When TiNb2O7 (C2/m, No. 12) is calculated with r²SCAN, the magnetic moment per atom is 0.0 μB per atom.
When NaLi2GaP2 (P-4m2, No. 115) is calculated with DD-r²SCANH with spin-orbit coupling, the difference between the lowest direct and fundamental band gaps (E_dir − E_g) in DD-r2SCANH is 0.00 eV.
When ramsdellite TiO2 (Pnma, No. 62) is calculated with HSE, the computed min. direct gap is 4.28 eV. When TiO2 (anatase, I41/amd) is measured, the smallest direct gap is 3.5 eV.
When Mn2Au3 (I4/mmm, No. 139) is calculated with r²SCAN, the magnetic moment per atom is 0.0 μB per atom.
When KV2OF5 (Imma, No. 74) is calculated with r²SCAN+rVV10, the heat of formation is -3.1 eV atom⁻¹.
When Cu2Sb (P4/nmm) is calculated with r²SCAN+D4, the heat of formation is 0.0 eV atom⁻¹. Experimentally, it has a formation enthalpy of -11.7 kJ/mol (298 K).
We ran r²SCAN on monoclinic NiCo2Se4 (C2/m, No. 12) and found that its atomic volume is 17 Å³/atom.
When NaAlS2 (P-3m1, No. 164) is calculated with HSE, the computed energy gap is 3.7 eV.